First-principles data

r2SCAN+rVV10 predicts that the reaction ZrCl4 → ZrCl3* + Cl* (dissociative adsorption) on adsorbate-free amorphous InGaZnO4 (1.16 nm² cell) (remark: this method missed its lab check on barriers; one patch of a glass that a learned potential made) has an activation energy E_a measured from the adsorbed state of 0.44 eV, a transition-state energy relative to the separated reactants of -3.35 eV and a reverse activation energy of 0.09 eV.
r2SCAN ΔSCF on r2SCAN+rVV10 geometries predicts that a C atom (in a molecule with no bond to the surface; bonded to H and 2 C; one of 2 alike) of intact adsorbed thiophene on amorphous HfO2 with 6.7 OH per nm² (coverage 0.84 per nm²) (remark: its lab check passed, but had no case like this; one small patch, and a learned potential made the glass) has an E_B(C 1s) (adsorbate-free surface E_vac = 0, calibrated to one experimental line) of 289.45 eV.